DFT results

Compound; Space group; System; Method; Volume per atom [A^3/atom]
PdNi; R-3m; +1.5% biaxial strain in the (0001) plane; DFT-PBE; 13.6
Li2BiAsF12; No. 2; ε_[001] = +1%, uniaxial; DFT-PBE; 14.0